First-principles data

Ta2NbSi6 in C222, no. 21, (001)-oriented surface, 6.6-Å-thick slab / PBEsol / surface formation energy 2.62 J/m^2